First-principles data

When Hf2Zr6ON (Fm-3m, No. 225) (-0.5% [110] uniaxial strain) is calculated with PBEsol, the density of states within about 0.2 eV of the Fermi energy is 0.763 states/eV per atom, the strain energy is 0.321 meV atom⁻¹ and the uniaxial stress σ (positive in tension) is -1.025 GPa.
We ran PBEsol on gadolinium copper silicide (GdCuSi) (P63/mmc, No. 194) ((10-10) plane strained biaxially by -1.5%) and found that its atomic volume is 18 Å³ per atom.
When unstrained SiC (cubic, F-43m) is measured, the smallest direct gap is 6.0 eV (300 K). When SiC (silicon carbide) (P3m1, No. 156) ((11-20) plane strained biaxially by -1%) is calculated with GW (G₀W₀@r²SCAN), the calculated minimum direct energy gap is 4.034 eV.
We ran vdW-DF2 on MgVO3 (Cmcm) (remark: doubtful) and found that its effective mass of electrons is 2.18 m_0.
When palladium vanadium molybdenum selenide (Pd2VMo2Se10) (P-3m1, No. 164) is calculated with HSE06 (remark: doubtful: it includes the strain energy of another functional's geometry), the heat of formation is -0.4 eV atom⁻¹.
When K2CuAgHf2Se6 (Amm2, No. 38) (in the unit cell of K2CuAgHf2S6) is calculated with HSE06, the calculated minimum direct energy gap is 0.912 eV and the median ħω of optical transitions is 5.248 eV.
We ran r²SCAN on intermetallic Mg2Pd2Ga (Immm, No. 71) and found that its density of states within about 0.2 eV of the Fermi energy is 0.342 states/eV per atom.
When Cd3Hg2S3Te2 (I-4m2, No. 119) is calculated with PET-OMAD-S (machine-learned potential), the heat of formation is -0.4 eV atom⁻¹.
When C5H4F2OS2 (C2/c, No. 15) ((100) plane strained biaxially by +0.5%) is calculated with HSE06+D3, the a-axis length is 13.92 Å, the lattice parameter b is 7.836 Å, the c is 7.357 Å, the mass per unit volume is 1.624 g/cc, the ⟨d_NN⟩ is 1.281 Å and the shortest H–X distance (X in the first shell) is 1.087 Å.
We ran r²SCAN on intermetallic Au5Al3 (Cmmm, No. 65) and found that its atomic volume is 16 Å³ per atom.
Measurements on Al2Cu (I4/mcm) find a formation enthalpy of -9.75 kcal/mol (298 K). We ran r²SCAN+D3(BJ) on θ-Al2Cu (I4/mcm, No. 140) (remark: doubtful: it includes the strain energy of another functional's geometry) and found that its heat of formation is -0.1 eV atom⁻¹.
When cadmium mercury zinc selenide (CdHg2Zn2Se5) (R3m, No. 160) is calculated with HSE06, the heat of formation is -0.6 eV atom⁻¹.